At the HSE level, V2WO8 in Pmmn shows a calculated energy band gap of 2.58 eV. According to HSE, orthorhombic HgInSbTe in I2$_{1}$2$_{1}$2$_{1}$, no. 24 (remark: without spin-orbit coupling) has a calculated energy band gap of 0.17 eV. At the r2SCAN+U level, cubic Ba$_{2}$ZnNpO$_{6}$ in Fm-3m, no. 225 shows a calculated energy band gap of 2.54 eV. According to HSE, Ta3V5N10 in Cmcm has a calculated energy band gap of 0.00 eV. Measurements on Ga2Te3 (defect zincblende, F-43m) find a band gap of 1.35 eV. According to HSE, tetragonal Ga$_{2}$Te$_{3}$ (gallium(III) telluride) in I-42d, no. 122 has a calculated energy band gap of 1.23 eV. At the optB86b-vdW level, rhombohedral LaAuO in R-3m, no. 166 shows a calculated energy band gap of 0.69 eV. According to HSE, trigonal Tl$_{2}$SeO$_{3}$ (thallium selenite) in P-3, no. 147 has a calculated energy band gap of 3.11 eV. According to HSE, monoclinic Zn$_{2}$Sn$_{2}$SbAs$_{3}$ in C2, no. 5 has a calculated energy band gap of 0.53 eV. According to TASK, AsGaO2SiY2Zn in R3m has a calculated energy band gap of 0.79 eV. At the HSE level, tetragonal CsMnBi in P4/nmm, no. 129 shows a calculated energy band gap of 1.27 eV. At the HSE level, orthorhombic GaO (gallium monoxide) in Imm2, no. 44 shows a calculated energy band gap of 2.82 eV. At the r²SCAN level, hexagonal TmGaSi in P-6m2, no. 187 (remark: 4f levels left out) shows a calculated energy band gap of 0.00 eV. At the r²SCAN level, tetragonal SrCaHgSn in P4/nmm, no. 129 (remark: without spin-orbit coupling) shows a calculated energy band gap of 0.27 eV. According to HSE, Y2Ge2O7 in C2/m has a calculated energy band gap of 5.90 eV. Experiment gives CdGeP2 (I-42d) a band gap of 1.8 eV (0 K). At the an optimally tuned hybrid with spin-orbit coupling level, chalcopyrite cadmium germanium phosphide shows a calculated energy band gap of 1.57 eV. At the r2SCANh level, monoclinic SrYBi$_{3}$Nb$_{2}$O$_{11}$Te in P2$_{1}$, no. 4 shows a calculated energy band gap of 1.20 eV. Experimentally, ZnS (phase not stated) has a band gap of 3.6 eV (bulk). At the HSE level, hexagonal ZnS (zinc sulphide) in P6$_{3}$mc, no. 186 shows a calculated energy band gap of 3.29 eV. At the r2SCAN+rVV10 level, BaCu2SiTe4 in P3121 shows a calculated energy band gap of 1.01 eV. At the r2SCAN+rVV10 level, In3SeS3 in R3m shows a calculated energy band gap of 0.00 eV. According to HSE, orthorhombic BiRhSe in Pbca, no. 61 has a calculated energy band gap of 0.62 eV. According to r2SCAN+rVV10, monoclinic Tl$_{2}$PdAs$_{2}$Se$_{5}$ in C2/c, no. 15 has a calculated energy band gap of 0.50 eV. At the r2SCAN+rVV10 level, Cd4SbPBr2 in Pc shows a calculated energy band gap of 1.19 eV. According to HSE, monoclinic HgCdAs$_{2}$P$_{2}$ in Pc, no. 7 has a calculated energy band gap of 1.57 eV. Experiment gives Al0.40Ga0.60As (alloy, F-43m) a band gap of 1.92 eV (film, 296 K, band-edge photoluminescence peak energy, composition by AES). According to HSEsol, Ga3Al2As5 in C2 has a calculated energy band gap of 1.95 eV.